DFT results

- Y4ScSe7 (yttrium scandium selenide) (Cm), S_Se defect (site 5 of 7), sublattice concentration 1/21: r2SCAN meta-GGA lattice parameter a 13.14 Å, b 3.921 Å, length of lattice vector c 12.05 Å, average nearest-neighbor distance at the 5-coordinate dopant site 2.866 Å, change in average atomic volume -0.551 %
- Ge1 La3 N1, (100)-oriented slab, about 10 Å thick, orientation given in the ordered crystal's axes, with lutetium in place of the outermost lanthanum: HSE06 hybrid DFT vacuum work function 2.31 eV
- S3 Sc4 Se1 Te2 (Cm): TM (remark: doubtful: it includes the strain energy of another functional's geometry) formation energy per atom -1.65 eV atom⁻¹
- PdNiIn3 (P-3m1), (10-10) surface, 11.5 Å film: PET-OMat-S (machine-learned potential) surface formation energy 0.99 J/m^2
- LiMnF4 (lithium manganese fluoride) (P21/c), (0 0 1) surface plane, 13.1 Å thick layer: DFT (PBEsol) electron affinity (EA) 5.28 eV
- Ba2Ag3In6 intermetallic (P-62m): PET-OMAD-S (machine-learned potential) lowest zone-centre optic mode frequency (negative when imaginary) 43.82 1/cm
- NiZn2Al6 (P-62m), (10-10) surface, 17.9 Å film: DFT-LDA (remark: doubtful: the k-mesh, or the interpolation on it, may be too coarse) mean density of states in a window of roughly ±0.2 eV centred on EF 0.301 states/eV per atom
- Cr2GaN (R3m), (11-20) surface, 8.5 Å film: PBEsol+DMFT maximum dynamically screened moment of a d shell in the paramagnetic state 2.325 Bohr magnetons, max. d-shell μ_inst 2.908 Bohr magnetons
- Ti3TaIn2C2 (titanium tantalum indium carbide) (P3m1): DFT (PBEsol) mean density of states in a window of roughly ±0.2 eV centred on EF 0.374 states/eV per atom, isotropic shear modulus μ (Hill approximation) 106.2 GPa, Hill Young's modulus EH 258.4 GPa, elastic stiffness c11 305.8 GPa, elastic stiffness c12 74.57 GPa, elastic stiffness c13 85.62 GPa
- ZrNi2Cu intermetallic (I4/mmm): HSE06 hybrid DFT mean density of states in a window of roughly ±0.2 eV centred on EF 0.320 states/eV per atom, avg. Fermi velocity vF 5.836 10⁵ m/s
- LiNb3O8 (lithium triniobate) (Cm), Pb_Li defect, sublattice concentration 1/4: r2SCAN meta-GGA lattice parameter a 13.12 Å, b 3.844 Å, length of lattice vector c 6.818 Å, average nearest-neighbor distance at the 4-coordinate dopant site 2.390 Å, change in average atomic volume 3.243 %
- Ca1 Co1 O8 S2 (C2/m), neutral H_i defect, calculated in a cell of 36 atoms: r2SCAN meta-GGA largest displacement of a host atom 0.271 Å